Simulation summary

| crystal | symmetry | case | theory | remark | result |
|---|---|---|---|---|---|
| TiSi2 (titanium disilicide) | No. 63 | Ge_Ti | RPBE on r²SCAN geometries | not checked against measurements | solution energy of Ge relative to bulk Ge and bulk Ti 4.57 eV |
| NiSi2 (nickel disilicide) | No. 225 | Cd_Ni, chemical-potential range limited by precipitation of the pure elements or by vacancies forming spontaneously, without other compounds as competing phases | RPBE on r²SCAN geometries | not checked against measurements | solution energy of Cd under Ni-rich conditions, relative to bulk Cd 4.62 eV; solution energy of Cd under Si-rich conditions, relative to bulk Cd 3.68 eV |
| TaC | Fm-3m | Fe on Ta's site | RPBE on r²SCAN geometries | not checked against measurements | solution energy of Fe relative to bulk Fe and bulk Ta 2.81 eV |
| GeSe in the amorphous state | - | one N2 molecule, site of lowest insertion energy in one supercell, nearest atom of the unperturbed glass 2.22 Å from its center, tightest contact N–Ge 2.95 Å | r²SCAN+rVV10 | not checked against measurements; a learned potential made the glass; bonds of the glass change | binding energy of the dissolved species in the host (free gas as zero, negative if bound) 0.40 eV; zero-point energy (ZPE) contribution to the energy of solution 0.04 eV |
| RhAl | Pm-3m | Ca on Rh's site, rich limits set by the pure elements or spontaneous vacancies, ignoring other compounds | RPBE on r²SCAN geometries | not checked against measurements; may not be converged with the cell's size | solution energy of Ca under Rh-rich conditions, relative to bulk Ca 3.84 eV; solution energy of Ca under Al-rich conditions, relative to bulk Ca 2.25 eV |
| NbSi2 | P6222 | interstitial Pt | DFT (r2SCAN) | not checked against measurements | dissolution energy of Pt, referenced to bulk Pt 2.15 eV |
| Rh interstitial defect in hydrogenated a-C with 36 at.% H | - | charge 0 e, most stable site in each amorphous cell, cell-averaged | PBEsol on r²SCAN geometries | not checked against measurements; the glass is a bond-switching model; the glass settled further in some cells | dissolution energy relative to bulk Rh 1.67 eV; dissolution energy with respect to a free Rh atom -5.00 eV |
| Ti5Si3 (pentatitanium trisilicide) | No. 193 | vanadium at the Ti position, energetically preferred site among the inequivalent ones | optB86b-vdW on r²SCAN geometries | not checked against measurements | solution energy of V relative to bulk V and bulk Ti 0.11 eV |
| Co atom inserted into amorphous Na2Si2O5 | - | total charge -1, EF halfway between the band edges, sample mean over cells with the metal at each cell's lowest-energy site | PBEsol on r²SCAN geometries | not checked against measurements; a learned potential made the glass | dissolution energy relative to bulk Co 4.76 eV; dissolution energy with respect to a free Co atom -1.06 eV |
| Mo2N (dimolybdenum nitride) | No. 141 | Pt_Mo | PBEsol on r²SCAN geometries | not checked against measurements; the host's order may not be its lowest; the perfect host can distort, which makes this less sure; may not be converged with the cell's size | solution energy of Pt relative to bulk Pt and bulk Mo 1.31 eV |
| an extra Cr atom in hydrogenated amorphous silicon carbonitride (SiCN:H) with 39% H | - | charge +3, Fermi level at mid-gap, mean over cells' lowest sites | DFT (r2SCAN) | not checked against measurements; the glass is a bond-switching model; the glass settled further in some cells | dissolution energy relative to bulk Cr 6.15 eV; dissolution energy with respect to a free Cr atom 2.66 eV |
| Sc2O3 in the amorphous state | - | one H2 molecule, site of lowest insertion energy in one supercell, nearest atom of the unperturbed glass 1.95 Å from its center, tightest contact H–O 1.85 Å | r²SCAN on r²SCAN+rVV10 geometries | not checked against measurements; a learned potential made the glass; bonds of the glass change; for the intact gas, which may also react with the glass | binding energy of the dissolved species in the host (free gas as zero, negative if bound) 0.79 eV |